First-principles data

Calculations on Ge substituting for Bi in a sheet of SrBiSe2F (1 in 4) with r2SCAN+rVV10 (remark: doubtful) yield a workfunction of 5.37 eV.

With GGA-PBEsol, we obtain for the (101) surface of Nb5Se4 (space group I4/m) (6.4 Å film) a workfunction of 3.83 eV.

With r2SCAN+rVV10, we obtain for the (101) surface of Ni5Ga4Al (space group P4/mmm) (8.5 Å film) a workfunction of 4.74 eV.

With r²SCAN, we obtain for LaAu₂Ag₂(100) surface (space group I4/mmm, no. 139) (thickness t = 8.0 Å) a workfunction of 3.53 eV.

Calculations on Mn₃IrSi(110) surface (space group P2₁3, no. 198) (thickness t = 8.8 Å) with r²SCAN (remark: doubtful) yield a workfunction of 4.34 eV.

With r2SCAN+SOC, we obtain for Ta₂W₅(0001) surface (space group R3̄m, no. 166) (thickness t = 12.9 Å) a workfunction of 4.23 eV.

With r2SCAN+rVV10, we obtain for the (10-10) surface of Ni2InGa2 (space group P-3m1) (11.0 Å film) a workfunction of 4.82 eV.

Calculations on Ti₃TaRu₄(110) surface (space group P4/mmm, no. 123) (thickness t = 10.9 Å) with BEEF-vdW yield a workfunction of 4.68 eV.

With mBEEF, we obtain for a thin film exposing the (100) face of Nb₈V₂Mo (about 8 Å thick, orientation given in the ordered crystal's axes, with tungsten in place of the outermost vanadium) a workfunction of 4.14 eV.

With LDA, we obtain for TaAuAl(001) surface (space group P4/nmm, no. 129) (thickness t = 8.7 Å) (remark: doubtful) a workfunction of 4.88 eV.

With HSE03, we obtain for a thin film exposing the (001) face of SrPd₄Bi₂ (about 11 Å thick, orientation given in the ordered crystal's axes, with arsenic in place of the outermost bismuth) a workfunction of 3.83 eV.

With HSE12s, we obtain for ZrTiB₄(112̄0) surface (space group P6/mmm, no. 191) (thickness t = 6.2 Å) a workfunction of 4.32 eV.

With rVV10, we obtain for Co₄Ni(010) surface (space group Immm, no. 71) (thickness t = 7.0 Å) a workfunction of 4.98 eV.

With GGA-PBEsol, we obtain for Sc₆Si₂C(111) surface (space group Fm3̄m, no. 225) (thickness t = 20.0 Å) a workfunction of 3.70 eV.

With r²SCAN, we obtain for Ta₂NbWC₄(110) surface (space group P4mm, no. 99) (thickness t = 6.6 Å) a workfunction of 3.65 eV.

With r2SCAN+SOC, we obtain for the (10-11) surface of Pd2CuIn4 (space group R-3m) (3.6 Å film) a workfunction of 4.03 eV.